Relaxed structures from a DFT study of an adlayer of CH3C on Al/Ru-terminated RuAl(110)

They can include metastable forms and reference structures, such as a clean host or a free molecule. Learned potentials proposed many of the starting structures, and made any amorphous part.

A slab (Al32C12H18Ru32), relaxed in rev-vdW-DF2 with the first 32 atoms held:
94
Lattice="10.3674 0 0 -3.4558 9.7744 0 0 0 22.5" pbc="T T F"
Ru 0.864 1.222 6
Al 3.456 1.222 6
Ru 6.048 1.222 6
Al 8.639 1.222 6
Al 0 3.665 6
Ru 2.592 3.665 6
Al 5.184 3.665 6
Ru 7.776 3.665 6
Ru -0.864 6.109 6
Al 1.728 6.109 6
Ru 4.32 6.109 6
Al 6.912 6.109 6
Al -1.728 8.553 6
Ru 0.864 8.553 6
Al 3.456 8.553 6
Ru 6.048 8.553 6
Al 0 0 8.116
Ru 2.592 0 8.116
Al 5.184 0 8.116
Ru 7.776 0 8.116
Ru -0.864 2.444 8.116
Al 1.728 2.444 8.116
Ru 4.32 2.444 8.116
Al 6.912 2.444 8.116
Al -1.728 4.887 8.116
Ru 0.864 4.887 8.116
Al 3.456 4.887 8.116
Ru 6.048 4.887 8.116
Ru -2.592 7.331 8.116
Al 0 7.331 8.116
Ru 2.592 7.331 8.116
Al 5.184 7.331 8.116
Al 3.459 1.222 10.128
Al 1.725 6.108 10.127
Al 8.639 1.223 10.166
Al 5.17 3.644 10.194
Al 0.014 3.686 10.194
Ru 2.592 3.665 10.248
Al 6.913 6.108 10.166
Al 3.444 8.53 10.192
Al -1.715 8.575 10.193
Ru 0.85 1.242 10.256
Ru 6.065 1.202 10.256
Ru 7.776 3.665 10.258
Ru -0.881 6.128 10.256
Ru 4.334 6.089 10.256
Ru 0.864 8.552 10.254
Ru 6.048 8.552 10.265
Al 6.906 2.45 12.315
Al -1.72 4.879 12.316
Al 5.147 7.339 12.328
Al -3.418 9.764 12.328
Al 5.152 0.033 12.372
Al 1.774 2.422 12.386
Ru 4.336 2.459 12.381
Ru 0.85 4.871 12.38
Al 3.411 4.908 12.386
Al 0.033 7.297 12.372
Ru 2.59 7.345 12.379
Ru -0.861 9.759 12.379
Ru 7.802 0.015 12.477
Ru 9.491 2.416 12.477
Ru 6.062 4.912 12.476
Ru 7.751 7.314 12.477
C 5.29 3.522 13.706
C -0.093 3.8 13.707
C -1.586 8.531 13.707
C 3.316 8.572 13.706
C 8.864 1.06 13.794
C 6.691 6.267 13.794
C 5.26 3.3 15.188
C -0.05 4.014 15.19
C 3.095 8.482 15.187
C -1.362 8.617 15.187
C 9.033 0.946 15.272
C 6.524 6.375 15.273
H 4.908 2.288 15.446
H 2.272 7.795 15.438
H -0.538 9.304 15.439
H 0.3 5.025 15.45
H -0.365 1.341 15.613
H 0.654 3.292 15.643
H 6.252 3.466 15.645
H 5.55 5.987 15.611
H 6.637 7.408 15.636
H -1.148 7.623 15.619
H 2.88 9.475 15.621
H 5.473 9.684 15.629
H -1.037 3.84 15.654
H 4.564 4.022 15.653
H 4.008 8.104 15.68
H -2.274 8.996 15.682
H 8.245 1.54 15.774
H 7.304 5.77 15.772

A slab (Al32C12H18Ru32), relaxed in rev-vdW-DF2 with the first 32 atoms held:
94
Lattice="10.3674 0 0 -3.4558 9.7744 0 0 0 22.5" pbc="T T F"
Ru 0.864 1.222 6
Al 3.456 1.222 6
Ru 6.048 1.222 6
Al 8.639 1.222 6
Al 0 3.665 6
Ru 2.592 3.665 6
Al 5.184 3.665 6
Ru 7.776 3.665 6
Ru -0.864 6.109 6
Al 1.728 6.109 6
Ru 4.32 6.109 6
Al 6.912 6.109 6
Al -1.728 8.553 6
Ru 0.864 8.553 6
Al 3.456 8.553 6
Ru 6.048 8.553 6
Al 0 0 8.116
Ru 2.592 0 8.116
Al 5.184 0 8.116
Ru 7.776 0 8.116
Ru -0.864 2.444 8.116
Al 1.728 2.444 8.116
Ru 4.32 2.444 8.116
Al 6.912 2.444 8.116
Al -1.728 4.887 8.116
Ru 0.864 4.887 8.116
Al 3.456 4.887 8.116
Ru 6.048 4.887 8.116
Ru -2.592 7.331 8.116
Al 0 7.331 8.116
Ru 2.592 7.331 8.116
Al 5.184 7.331 8.116
Al 8.642 1.22 10.131
Al 5.181 3.667 10.131
Al 3.47 1.242 10.189
Ru 6.05 1.225 10.242
Al -0.014 3.645 10.189
Ru 7.773 3.662 10.242
Al 1.729 6.108 10.17
Al 6.897 6.089 10.189
Al -1.729 8.553 10.17
Al 3.47 8.572 10.189
Ru 0.883 1.209 10.26
Ru 2.573 3.678 10.26
Ru -0.864 6.108 10.264
Ru 4.302 6.123 10.26
Ru 6.066 8.539 10.26
Ru 0.864 8.553 10.264
Al 5.188 0.007 12.303
Al 1.728 2.444 12.332
Al 8.635 4.88 12.303
Al 5.184 7.331 12.332
Al 10.317 0.036 12.369
Ru 4.315 2.428 12.381
Al 6.912 2.443 12.437
Ru -0.859 2.459 12.38
Al 3.506 4.851 12.369
Ru 6.061 4.897 12.38
Al 0 7.331 12.353
Ru 4.306 9.765 12.38
Ru 0.872 4.905 12.479
Ru -2.578 7.345 12.479
Ru 2.578 7.317 12.478
Ru -0.872 9.757 12.479
C 3.387 1.345 13.709
C 0.068 3.542 13.709
C 6.772 6.132 13.709
C 3.595 8.53 13.709
C 1.567 6.223 13.799
C -1.566 8.438 13.799
C 3.466 1.57 15.19
C -0.011 3.317 15.19
C 6.587 5.983 15.19
C 3.781 8.679 15.19
C 1.478 6.287 15.286
C -1.477 8.375 15.286
H -0.405 2.317 15.433
H 3.859 2.57 15.433
H 5.776 5.278 15.433
H 4.592 9.383 15.433
H 4.15 0.828 15.642
H -0.693 4.06 15.642
H 7.514 5.587 15.642
H 2.853 9.075 15.642
H 2.482 1.44 15.674
H 0.974 3.445 15.674
H 2.313 5.7 15.715
H 0.545 5.852 15.673
H 6.38 6.953 15.674
H 1.573 7.312 15.672
H -1.574 7.35 15.674
H 3.987 7.708 15.674
H -0.543 8.808 15.673
H -2.311 8.965 15.715

A slab (Al32C14H21Ru32), relaxed in rev-vdW-DF2 with the first 32 atoms held:
99
Lattice="10.3674 0 0 -3.4558 9.7744 0 0 0 22.5" pbc="T T F"
Ru 0.864 1.222 6
Al 3.456 1.222 6
Ru 6.048 1.222 6
Al 8.639 1.222 6
Al 0 3.665 6
Ru 2.592 3.665 6
Al 5.184 3.665 6
Ru 7.776 3.665 6
Ru -0.864 6.109 6
Al 1.728 6.109 6
Ru 4.32 6.109 6
Al 6.912 6.109 6
Al -1.728 8.553 6
Ru 0.864 8.553 6
Al 3.456 8.553 6
Ru 6.048 8.553 6
Al 0 0 8.116
Ru 2.592 0 8.116
Al 5.184 0 8.116
Ru 7.776 0 8.116
Ru -0.864 2.444 8.116
Al 1.728 2.444 8.116
Ru 4.32 2.444 8.116
Al 6.912 2.444 8.116
Al -1.728 4.887 8.116
Ru 0.864 4.887 8.116
Al 3.456 4.887 8.116
Ru 6.048 4.887 8.116
Ru -2.592 7.331 8.116
Al 0 7.331 8.116
Ru 2.592 7.331 8.116
Al 5.184 7.331 8.116
Al 3.457 8.552 10.131
Al 3.456 1.221 10.167
Al 8.624 1.201 10.189
Al 0 3.666 10.168
Al 5.183 3.664 10.162
Al 1.742 6.13 10.189
Al 6.916 6.106 10.166
Al -1.727 8.553 10.162
Ru 0.864 1.219 10.259
Ru 6.023 1.232 10.262
Ru 2.594 3.666 10.259
Ru 7.773 3.664 10.267
Ru -0.864 6.112 10.266
Ru 4.345 6.095 10.263
Ru 6.069 8.533 10.263
Ru 0.846 8.572 10.262
Al 0.007 0.007 12.303
Al 6.933 2.417 12.315
Al 1.712 2.454 12.303
Al 3.451 4.879 12.304
Al 8.627 4.896 12.316
Al 0.033 7.318 12.314
Ru 7.809 0.021 12.389
Ru 2.584 7.293 12.389
Al 5.123 7.374 12.369
Al 1.798 9.725 12.385
Ru 2.596 -0.001 12.492
Ru 4.32 2.439 12.492
Ru -0.854 2.467 12.491
Ru 0.845 4.869 12.491
Ru 6.048 4.884 12.496
Ru -2.589 7.332 12.495
C 8.771 1.058 13.729
C 1.926 6.04 13.729
C 3.173 1.42 13.774
C 5.452 3.474 13.778
C -0.227 3.826 13.808
C 6.652 6.293 13.782
C -1.454 8.36 13.778
C 8.785 0.818 15.208
C 2.905 1.609 15.233
C 5.687 3.288 15.243
C 2.159 6.109 15.208
C 6.406 6.468 15.247
C -1.197 8.196 15.242
C -0.396 3.944 15.286
H 1.923 1.205 15.531
H 5.655 2.225 15.534
H 2.957 2.668 15.532
H 2.99 6.787 15.463
H -0.204 8.579 15.53
H 4.969 9.583 15.464
H 9.796 0.96 15.633
H 9.013 3.528 15.635
H 6.648 3.717 15.569
H -0.314 4.984 15.637
H 2.363 5.108 15.632
H 5.427 6.068 15.555
H -1.281 7.147 15.566
H 6.468 7.522 15.558
H 8.123 1.543 15.713
H 1.255 6.489 15.715
H 3.668 1.069 15.823
H 0.405 3.372 15.791
H 4.896 3.804 15.818
H 7.175 5.916 15.819
H -1.944 8.771 15.82

A slab (Al32C14H21Ru32), relaxed in rev-vdW-DF2 with the first 32 atoms held:
99
Lattice="10.3674 0 0 -3.4558 9.7744 0 0 0 22.5" pbc="T T F"
Ru 0.864 1.222 6
Al 3.456 1.222 6
Ru 6.048 1.222 6
Al 8.639 1.222 6
Al 0 3.665 6
Ru 2.592 3.665 6
Al 5.184 3.665 6
Ru 7.776 3.665 6
Ru -0.864 6.109 6
Al 1.728 6.109 6
Ru 4.32 6.109 6
Al 6.912 6.109 6
Al -1.728 8.553 6
Ru 0.864 8.553 6
Al 3.456 8.553 6
Ru 6.048 8.553 6
Al 0 0 8.116
Ru 2.592 0 8.116
Al 5.184 0 8.116
Ru 7.776 0 8.116
Ru -0.864 2.444 8.116
Al 1.728 2.444 8.116
Ru 4.32 2.444 8.116
Al 6.912 2.444 8.116
Al -1.728 4.887 8.116
Ru 0.864 4.887 8.116
Al 3.456 4.887 8.116
Ru 6.048 4.887 8.116
Ru -2.592 7.331 8.116
Al 0 7.331 8.116
Ru 2.592 7.331 8.116
Al 5.184 7.331 8.116
Al 8.638 1.223 10.132
Al 3.455 1.221 10.162
Al -0.014 3.644 10.189
Al 5.18 3.668 10.166
Al 1.728 6.109 10.167
Al 6.912 6.11 10.162
Al -1.728 8.553 10.167
Al 3.471 8.573 10.189
Ru 0.882 1.202 10.261
Ru 6.026 1.241 10.263
Ru 2.592 3.663 10.266
Ru 7.75 3.679 10.263
Ru -0.866 6.108 10.26
Ru 4.322 6.109 10.266
Ru 6.073 8.543 10.261
Ru 0.864 8.555 10.26
Al 1.696 2.455 12.314
Al -1.723 4.894 12.303
Al 3.469 4.878 12.315
Al 0.016 7.319 12.303
Al 5.161 7.358 12.312
Al 1.721 9.768 12.303
Al 10.298 0.048 12.385
Al 6.972 2.401 12.371
Ru -0.855 2.48 12.39
Ru 4.287 9.754 12.389
Ru 4.316 2.443 12.496
Ru 0.883 4.904 12.489
Ru 6.047 4.892 12.495
Ru -2.593 7.335 12.491
Ru 2.582 7.307 12.49
Ru -0.869 9.773 12.491
C -0.194 3.734 13.728
C 3.319 8.72 13.727
C 3.185 1.41 13.778
C 5.439 3.486 13.782
C 1.958 5.947 13.806
C 6.637 6.306 13.777
C -1.444 8.35 13.772
C 2.93 1.568 15.243
C 5.684 3.316 15.248
C -0.425 3.667 15.208
C 6.395 6.497 15.24
C -1.171 8.155 15.23
C 3.299 8.963 15.207
C 2.129 5.82 15.283
H 7.09 0.207 15.461
H 1.935 1.189 15.531
H 9.122 2.979 15.466
H -1.232 7.095 15.526
H 6.434 7.561 15.528
H -0.184 8.547 15.525
H 5.619 2.263 15.563
H 3.02 2.615 15.573
H 6.663 3.716 15.555
H -0.645 4.666 15.627
H 2.1 4.771 15.617
H 5.427 6.078 15.56
H 3.064 6.278 15.642
H 2.292 8.796 15.632
H 0.486 3.304 15.714
H 3.98 8.256 15.712
H 3.675 0.986 15.817
H 4.915 3.872 15.816
H 7.177 5.975 15.822
H 1.297 6.341 15.794
H -1.927 8.701 15.825

A slab (Al32C14H21Ru32), relaxed in rev-vdW-DF2 with the first 32 atoms held:
99
Lattice="10.3674 0 0 -3.4558 9.7744 0 0 0 22.5" pbc="T T F"
Ru 0.864 1.222 6
Al 3.456 1.222 6
Ru 6.048 1.222 6
Al 8.639 1.222 6
Al 0 3.665 6
Ru 2.592 3.665 6
Al 5.184 3.665 6
Ru 7.776 3.665 6
Ru -0.864 6.109 6
Al 1.728 6.109 6
Ru 4.32 6.109 6
Al 6.912 6.109 6
Al -1.728 8.553 6
Ru 0.864 8.553 6
Al 3.456 8.553 6
Ru 6.048 8.553 6
Al 0 0 8.116
Ru 2.592 0 8.116
Al 5.184 0 8.116
Ru 7.776 0 8.116
Ru -0.864 2.444 8.116
Al 1.728 2.444 8.116
Ru 4.32 2.444 8.116
Al 6.912 2.444 8.116
Al -1.728 4.887 8.116
Ru 0.864 4.887 8.116
Al 3.456 4.887 8.116
Ru 6.048 4.887 8.116
Ru -2.592 7.331 8.116
Al 0 7.331 8.116
Ru 2.592 7.331 8.116
Al 5.184 7.331 8.116
Al 3.454 1.223 10.131
Al 8.639 1.221 10.162
Al 5.169 3.644 10.189
Al -0.004 3.668 10.166
Al 1.728 6.11 10.162
Al 6.912 6.109 10.167
Al -1.713 8.573 10.189
Al 3.456 8.553 10.167
Ru 0.842 1.241 10.263
Ru 6.065 1.202 10.261
Ru 2.566 3.679 10.263
Ru 7.776 3.663 10.266
Ru -0.862 6.11 10.266
Ru 4.317 6.108 10.259
Ru 0.889 8.543 10.261
Ru 6.048 8.555 10.26
Al 6.878 2.455 12.313
Al -1.716 4.878 12.316
Al 3.46 4.896 12.303
Al 5.2 7.319 12.304
Al -0.023 7.358 12.313
Al 6.906 9.767 12.304
Al 5.115 0.049 12.385
Al 1.788 2.401 12.371
Ru 4.328 2.481 12.389
Ru -0.896 9.755 12.389
Ru 7.771 0 12.491
Ru 9.499 2.443 12.495
Ru 0.863 4.891 12.495
Ru 6.066 4.904 12.489
Ru 2.591 7.335 12.491
Ru 7.765 7.307 12.49
C 4.982 3.738 13.727
C -1.859 8.716 13.728
C 8.365 1.413 13.778
C 0.256 3.484 13.781
C 7.138 5.948 13.806
C 1.456 6.304 13.778
C 3.739 8.352 13.773
C 8.106 1.576 15.241
C 0.501 3.312 15.247
C 4.745 3.676 15.207
C 1.215 6.493 15.241
C 4.01 8.161 15.231
C -1.872 8.956 15.208
C 7.307 5.822 15.284
H 1.939 0.192 15.465
H 7.112 1.194 15.528
H 3.911 3.002 15.462
H 3.953 7.101 15.529
H 1.252 7.556 15.531
H 4.995 8.558 15.526
H 0.44 2.257 15.559
H 8.191 2.625 15.567
H 1.477 3.715 15.557
H 4.543 4.678 15.626
H 7.258 4.776 15.624
H 0.25 6.07 15.563
H -2.116 6.264 15.64
H -2.882 8.807 15.633
H 5.647 3.293 15.716
H -1.206 8.233 15.71
H 8.852 1 15.82
H -0.272 3.862 15.817
H 2.001 5.973 15.82
H 6.487 6.363 15.792
H 3.252 8.705 15.824

A slab (Al32C14H21Ru32), relaxed in rev-vdW-DF2 with the first 32 atoms held:
99
Lattice="10.3674 0 0 -3.4558 9.7744 0 0 0 22.5" pbc="T T F"
Ru 0.864 1.222 6
Al 3.456 1.222 6
Ru 6.048 1.222 6
Al 8.639 1.222 6
Al 0 3.665 6
Ru 2.592 3.665 6
Al 5.184 3.665 6
Ru 7.776 3.665 6
Ru -0.864 6.109 6
Al 1.728 6.109 6
Ru 4.32 6.109 6
Al 6.912 6.109 6
Al -1.728 8.553 6
Ru 0.864 8.553 6
Al 3.456 8.553 6
Ru 6.048 8.553 6
Al 0 0 8.116
Ru 2.592 0 8.116
Al 5.184 0 8.116
Ru 7.776 0 8.116
Ru -0.864 2.444 8.116
Al 1.728 2.444 8.116
Ru 4.32 2.444 8.116
Al 6.912 2.444 8.116
Al -1.728 4.887 8.116
Ru 0.864 4.887 8.116
Al 3.456 4.887 8.116
Ru 6.048 4.887 8.116
Ru -2.592 7.331 8.116
Al 0 7.331 8.116
Ru 2.592 7.331 8.116
Al 5.184 7.331 8.116
Al 3.458 1.218 10.126
Al 8.639 1.222 10.168
Al -0.002 3.668 10.167
Al 5.175 3.654 10.188
Al 1.727 6.105 10.168
Al 6.916 6.11 10.167
Al -1.719 8.565 10.186
Al 3.457 8.554 10.166
Ru 0.843 1.236 10.251
Ru 6.069 1.21 10.26
Ru 2.573 3.678 10.255
Ru 7.775 3.662 10.268
Ru -0.855 6.107 10.27
Ru 4.316 6.111 10.265
Ru 0.885 8.534 10.259
Ru 6.041 8.559 10.268
Al 5.096 0.056 12.338
Al 1.821 2.367 12.338
Al 6.907 2.475 12.329
Al -1.717 4.891 12.308
Al 3.478 4.881 12.308
Al -0.009 7.306 12.326
Al 5.162 7.36 12.317
Al 6.907 9.768 12.306
Ru 4.354 2.48 12.377
Ru -0.887 9.724 12.372
Ru 7.737 0.023 12.518
Ru -0.842 2.446 12.493
Ru 0.892 4.845 12.522
Ru 6.06 4.931 12.492
Ru 2.583 7.343 12.486
Ru 7.751 7.314 12.492
C 5.214 3.581 13.732
C -1.577 8.518 13.729
C 8.446 1.39 13.795
C 0.364 3.371 13.783
C 1.964 5.97 13.79
C 6.646 6.305 13.807
C 3.092 8.777 13.778
C 0.739 3.025 15.193
C 5.143 3.41 15.219
C -1.387 8.632 15.211
C 2.684 8.997 15.202
C 8.28 1.575 15.268
H 1.833 3.059 15.33
C 2.192 5.859 15.262
C 6.435 6.475 15.274
H 5.821 0.265 15.362
H 0.413 2.017 15.482
H 4.728 2.429 15.505
H 2.447 4.829 15.547
H 1.848 8.354 15.509
H -0.576 9.332 15.47
H 7.224 1.5 15.56
H 8.658 2.542 15.626
H 5.477 6.054 15.616
H 2.991 6.52 15.628
H 6.48 7.532 15.581
H 6.134 3.537 15.689
H 4.491 4.185 15.655
H -1.176 7.647 15.668
H -2.315 9.009 15.679
H 8.805 0.77 15.816
H 7.238 5.944 15.82
H 1.262 6.102 15.81
H 0.302 3.751 15.903
H 3.534 8.816 15.886

A slab (Al32C16H24Ru32), relaxed in rev-vdW-DF2 with the first 32 atoms held:
104
Lattice="10.3674 0 0 -3.4558 9.7744 0 0 0 22.5" pbc="T T F"
Ru 0.864 1.222 6
Al 3.456 1.222 6
Ru 6.048 1.222 6
Al 8.639 1.222 6
Al 0 3.665 6
Ru 2.592 3.665 6
Al 5.184 3.665 6
Ru 7.776 3.665 6
Ru -0.864 6.109 6
Al 1.728 6.109 6
Ru 4.32 6.109 6
Al 6.912 6.109 6
Al -1.728 8.553 6
Ru 0.864 8.553 6
Al 3.456 8.553 6
Ru 6.048 8.553 6
Al 0 0 8.116
Ru 2.592 0 8.116
Al 5.184 0 8.116
Ru 7.776 0 8.116
Ru -0.864 2.444 8.116
Al 1.728 2.444 8.116
Ru 4.32 2.444 8.116
Al 6.912 2.444 8.116
Al -1.728 4.887 8.116
Ru 0.864 4.887 8.116
Al 3.456 4.887 8.116
Ru 6.048 4.887 8.116
Ru -2.592 7.331 8.116
Al 0 7.331 8.116
Ru 2.592 7.331 8.116
Al 5.184 7.331 8.116
Al 3.455 1.222 10.162
Al 8.639 1.222 10.162
Al -0.001 3.666 10.162
Al 5.183 3.666 10.162
Al 1.728 6.109 10.162
Al 6.911 6.109 10.162
Al -1.728 8.553 10.162
Al 3.455 8.553 10.162
Ru 0.864 1.222 10.27
Ru 6.047 1.222 10.27
Ru 2.591 3.666 10.27
Ru 7.775 3.666 10.27
Ru -0.865 6.109 10.27
Ru 4.319 6.109 10.27
Ru 0.864 8.553 10.27
Ru 6.047 8.553 10.27
Al 5.17 0.009 12.305
Al 6.923 2.435 12.305
Al 1.714 2.453 12.305
Al 3.467 4.879 12.306
Al 8.626 4.897 12.305
Al 0.012 7.323 12.306
Al 5.17 7.34 12.305
Al -3.444 9.766 12.305
Ru 2.591 0.001 12.502
Ru 7.775 0.001 12.502
Ru -0.865 2.444 12.502
Ru 4.319 2.444 12.502
Ru 0.863 4.888 12.502
Ru 6.047 4.888 12.502
Ru -2.593 7.331 12.502
Ru 2.591 7.331 12.502
C 8.913 1.028 13.79
C 3.18 1.416 13.79
C 5.457 3.472 13.79
C -0.276 3.86 13.79
C 2 5.916 13.791
C 6.636 6.303 13.79
C -1.455 8.36 13.79
C 3.181 8.747 13.79
C 9.146 0.864 15.258
C 2.947 1.582 15.258
C 5.689 3.308 15.259
C -0.509 4.025 15.258
C 2.232 5.752 15.259
C 6.403 6.468 15.258
C -1.224 8.196 15.259
C 2.948 8.913 15.259
H 6.466 0.192 15.574
H 1.971 1.179 15.573
H -0.249 1.272 15.575
H 5.621 2.256 15.577
H 3.015 2.635 15.576
H 8.886 3.616 15.575
H 6.664 3.711 15.574
H 2.169 4.698 15.575
H -0.449 5.079 15.574
H 5.426 6.066 15.572
H 3.205 6.159 15.576
H -1.292 7.144 15.578
H 6.47 7.521 15.576
H 1.975 8.505 15.575
H -0.248 8.598 15.574
H 5.629 9.584 15.574
H 3.718 1.028 15.825
H 8.37 1.412 15.824
H 0.267 3.478 15.825
H 4.917 3.863 15.824
H 7.173 5.914 15.825
H 1.456 6.301 15.824
H 3.723 8.364 15.825
H -1.995 8.752 15.824

A slab (Al32C16H24Ru32), relaxed in rev-vdW-DF2 with the first 32 atoms held:
104
Lattice="10.3674 0 0 -3.4558 9.7744 0 0 0 22.5" pbc="T T F"
Ru 0.864 1.222 6
Al 3.456 1.222 6
Ru 6.048 1.222 6
Al 8.639 1.222 6
Al 0 3.665 6
Ru 2.592 3.665 6
Al 5.184 3.665 6
Ru 7.776 3.665 6
Ru -0.864 6.109 6
Al 1.728 6.109 6
Ru 4.32 6.109 6
Al 6.912 6.109 6
Al -1.728 8.553 6
Ru 0.864 8.553 6
Al 3.456 8.553 6
Ru 6.048 8.553 6
Al 0 0 8.116
Ru 2.592 0 8.116
Al 5.184 0 8.116
Ru 7.776 0 8.116
Ru -0.864 2.444 8.116
Al 1.728 2.444 8.116
Ru 4.32 2.444 8.116
Al 6.912 2.444 8.116
Al -1.728 4.887 8.116
Ru 0.864 4.887 8.116
Al 3.456 4.887 8.116
Ru 6.048 4.887 8.116
Ru -2.592 7.331 8.116
Al 0 7.331 8.116
Ru 2.592 7.331 8.116
Al 5.184 7.331 8.116
Al 3.456 1.222 10.162
Al 8.64 1.222 10.162
Al 0 3.666 10.162
Al 5.184 3.666 10.162
Al 1.728 6.109 10.162
Al 6.911 6.109 10.162
Al -1.728 8.552 10.162
Al 3.456 8.553 10.162
Ru 0.864 1.222 10.27
Ru 6.048 1.222 10.27
Ru 2.592 3.665 10.27
Ru 7.776 3.665 10.27
Ru -0.864 6.109 10.27
Ru 4.32 6.109 10.27
Ru 0.864 8.553 10.27
Ru 6.048 8.553 10.27
Al 5.171 0.009 12.306
Al 6.925 2.435 12.305
Al 1.716 2.453 12.305
Al 3.469 4.878 12.305
Al 8.627 4.896 12.305
Al 0.013 7.322 12.305
Al 5.171 7.34 12.305
Al -3.443 9.765 12.305
Ru 2.592 0 12.503
Ru 7.776 0 12.503
Ru -0.864 2.443 12.502
Ru 4.32 2.444 12.502
Ru 0.864 4.887 12.502
Ru 6.048 4.887 12.503
Ru -2.592 7.331 12.502
Ru 2.592 7.331 12.502
C 8.914 1.028 13.79
C 3.183 1.415 13.79
C 5.458 3.472 13.79
C -0.272 3.858 13.791
C 2.001 5.915 13.79
C 6.638 6.303 13.79
C -1.454 8.359 13.79
C 3.183 8.745 13.791
C 9.149 0.862 15.258
C 2.951 1.58 15.258
C 5.694 3.306 15.258
C -0.505 4.022 15.259
C 2.235 5.75 15.258
C 6.405 6.468 15.258
C -1.219 8.193 15.258
C 2.951 8.911 15.259
H 6.465 0.19 15.573
H 1.978 1.172 15.575
H -0.245 1.271 15.573
H 5.634 2.252 15.573
H 3.012 2.633 15.575
H 8.89 3.612 15.575
H 6.667 3.714 15.573
H 2.177 4.696 15.574
H -0.446 5.075 15.575
H 5.431 6.061 15.574
H 3.208 6.16 15.574
H -1.282 7.139 15.574
H 6.467 7.522 15.574
H 1.979 8.5 15.576
H -0.245 8.599 15.572
H 5.635 9.582 15.573
H 3.725 1.03 15.825
H 8.374 1.408 15.826
H 0.272 3.475 15.825
H 4.92 3.854 15.826
H 7.179 5.919 15.825
H 1.459 6.296 15.825
H 3.728 8.365 15.825
H -1.992 8.743 15.826

A slab (Al32C16H24Ru32), relaxed in rev-vdW-DF2 with the first 32 atoms held:
104
Lattice="10.3674 0 0 -3.4558 9.7744 0 0 0 22.5" pbc="T T F"
Ru 0.864 1.222 6
Al 3.456 1.222 6
Ru 6.048 1.222 6
Al 8.639 1.222 6
Al 0 3.665 6
Ru 2.592 3.665 6
Al 5.184 3.665 6
Ru 7.776 3.665 6
Ru -0.864 6.109 6
Al 1.728 6.109 6
Ru 4.32 6.109 6
Al 6.912 6.109 6
Al -1.728 8.553 6
Ru 0.864 8.553 6
Al 3.456 8.553 6
Ru 6.048 8.553 6
Al 0 0 8.116
Ru 2.592 0 8.116
Al 5.184 0 8.116
Ru 7.776 0 8.116
Ru -0.864 2.444 8.116
Al 1.728 2.444 8.116
Ru 4.32 2.444 8.116
Al 6.912 2.444 8.116
Al -1.728 4.887 8.116
Ru 0.864 4.887 8.116
Al 3.456 4.887 8.116
Ru 6.048 4.887 8.116
Ru -2.592 7.331 8.116
Al 0 7.331 8.116
Ru 2.592 7.331 8.116
Al 5.184 7.331 8.116
Al 3.459 1.219 10.16
Al 8.643 1.219 10.16
Al -0.004 3.668 10.16
Al 5.18 3.668 10.16
Al 1.732 6.106 10.16
Al 6.915 6.106 10.16
Al -1.732 8.555 10.16
Al 3.452 8.555 10.16
Ru 0.868 1.227 10.271
Ru 6.051 1.227 10.271
Ru 2.588 3.66 10.271
Ru 7.771 3.66 10.271
Ru -0.86 6.115 10.271
Ru 4.324 6.115 10.271
Ru 0.86 8.547 10.271
Ru 6.044 8.547 10.271
Al 0 0 12.284
Al 5.183 0 12.284
Al 1.727 2.444 12.34
Al 6.911 2.444 12.339
Al -1.728 4.887 12.285
Al 3.456 4.887 12.284
Al -0.001 7.331 12.339
Al 5.183 7.331 12.339
Ru 2.591 0.001 12.497
Ru 7.775 0 12.497
Ru -0.865 2.443 12.497
Ru 4.319 2.443 12.497
Ru 0.864 4.888 12.497
Ru 6.047 4.887 12.497
Ru -2.592 7.331 12.497
Ru 2.592 7.331 12.497
C 3.241 1.374 13.796
C 8.425 1.373 13.796
C 0.209 3.517 13.796
C 5.394 3.516 13.796
C 1.514 6.261 13.796
C 6.698 6.26 13.796
C -1.517 8.404 13.796
C 3.667 8.403 13.796
C 3.079 1.488 15.276
C 8.264 1.486 15.276
C 0.366 3.406 15.277
C 5.551 3.404 15.277
C 1.353 6.375 15.276
C 6.538 6.373 15.276
C -1.359 8.292 15.277
C 3.826 8.29 15.277
H 2.125 1.071 15.628
H 7.311 1.069 15.628
H 0.29 2.369 15.632
H 5.475 2.367 15.63
H 3.154 2.526 15.628
H 8.339 2.524 15.629
H 1.318 3.824 15.631
H 6.504 3.821 15.631
H 0.4 5.958 15.629
H 5.586 5.956 15.629
H -1.435 7.255 15.631
H 3.75 7.253 15.63
H 1.429 7.412 15.628
H 6.614 7.41 15.63
H -0.407 8.71 15.63
H 4.779 8.708 15.63
H 3.882 0.92 15.78
H 9.068 0.917 15.78
H -0.439 3.976 15.777
H 4.746 3.974 15.778
H 2.157 5.806 15.78
H 7.343 5.804 15.779
H -2.164 8.862 15.778
H 3.021 8.86 15.778
